Formula; Space group; Case; Theory; Remark; Result
InGaZnO4; P2/m; W on In's site next to a vacancy of Zn, Ga and Zn ordered in rows, charge +2, spin 1/2, on the In site with 6 O at a mean 2.19 Å, about C1 symmetry; HSE06; not fully relaxed; "net spin on all the Ga atoms -0.02 electrons; net spin on all the In atoms 0.00 electrons; net spin on all the O atoms 1.01 electrons; net spin on all the W atoms 0.00 electrons; net spin on all the Zn atoms 0.00 electrons"
wurtzite GaN; P63mc; vacancy of Ga next to a vacancy of N, charge -1, spin 1/2, about C1 symmetry; DD-PBE0 on HSE06 geometries; -; "net spin on all the Ga atoms -0.01 electrons; net spin on all the N atoms 1.01 electrons"
beta-Ga2O3; C2/m; Zn on Ga's site, charge +1, spin 1, on the Ga site with 4 O at a mean 1.84 Å, about Cs symmetry; PBEsol on HSE06 geometries; -; "net spin on all the Ga atoms -0.03 electrons; net spin on all the O atoms 2.00 electrons; net spin on all the Zn atoms 0.03 electrons"